compound & space group & case & functional & remark & result & experiment \\
\hline
hexagonal Ti₄GeSiC₂ & P6̄m2, no. 187 & - & PET-OMat-S (machine-learned potential) & - & elastic constant C44 127.1 GPa; Poisson's ratio (Hill average) 0.217; longitudinal speed of sound in a polycrystal 7.896 km/s; transverse speed of sound in a polycrystal 4.745 km/s; elastic Debye temperature 661.0 K & - \\
fcc Ag & - & - & r2SCAN & - & density of states within about 0.4 eV of the Fermi level 0.256 states/eV per atom; Drude plasma energy (mean over directions) 9.340 eV; resistivity times mean free path, ρλ (mean over directions) 8.500 10⁻¹⁶ Ω m² & plasma energy = 9 eV (approximate, Drude plasma energy) \\
orthorhombic AuNCO & Cmcm, no. 63 & - & r2SCAN+D4 & - & volume 15.4 Å³/atom & - \\
Sn5S2Se2Te & R3m & - & PBEsol & - & volume 26.1 Å³/atom & - \\
rhombohedral ordered Ga₀.₄Al₀.₆N & R3m, no. 160 & -1.2% (0001) biaxial strain & PBEsol & - & energy relative to the unstrained cell 4.840 meV/atom; mean in-plane stress, positive in tension -5.925 GPa & - \\
rhombohedral Ga₃RuMg₂ & R3̄m, no. 166 & - & SevenNet-l3i5 (machine-learned potential) & without LO-TO splitting & top optical phonon 312 cm-1 & - \\
MgCu2Al3 & P4/mmm & - & TM & doubtful: it includes the strain energy of another functional's geometry & energy of formation -0.10 eV/atom & - \\
Ni2AuIn & P4/mmm & - & r2SCAN & - & bulk modulus 164 GPa & - \\
hexagonal Al₃Au₂Y & P6/mmm, no. 191 & - & LDA & - & density of states within about 0.2 eV of the Fermi level 0.262 states/eV per atom & - \\
TiIrCoAl & F-43m & at 12 GPa & MS-PBEl & - & density of states within about 0.2 eV of the Fermi level 0.260 states/eV per atom; mean Fermi velocity 4.644 10⁵ m/s; spin polarisation near the Fermi level 100 %; largest spin moment on one atom 1.181 μB & - \\
cubic GaMo₆Ge & Pm3̄, no. 200 & - & PBEsol & - & energy of formation -0.21 eV/atom & - \\
C & Fd-3m & +1.2% uniaxial strain along [111] & SCC-DFTB (tight binding) & - & energy relative to the unstrained cell 3.341 meV/atom; uniaxial stress, positive in tension 15.63 GPa & - \\
SrZn2F6 & P-31m & +2% uniaxial strain along [1-100] & r2SCAN & - & lattice constant a 5.377 Å; lattice constant c 5.174 Å; density 4.324 g/cm³; mean distance to the nearest neighbour 2.071 Å; shortest distance from F to its first shell of neighbours 2.020 Å; longest distance from F to its first shell of neighbours 2.039 Å & - \\
tetragonal Zn₄FeMn & P4/mmm, no. 123 & uniaxially strained by +1.6% along [100], zero transverse strain & HSE06 & - & computed band gap 0.00 eV & - \\
trigonal ordered Sc₀.₅In₀.₅N & P3m1, no. 156 & - & PBEsol & - & mean electron mass 0.20 m_e & - \\
hexagonal GaNi₂Ca & P6₃/mmc, no. 194 & - & PET-OMat-S (machine-learned potential) & - & elastic constant C44 15.26 GPa; Poisson's ratio (Hill average) 0.294; longitudinal speed of sound in a polycrystal 4.417 km/s; transverse speed of sound in a polycrystal 2.385 km/s; elastic Debye temperature 302.8 K & - \\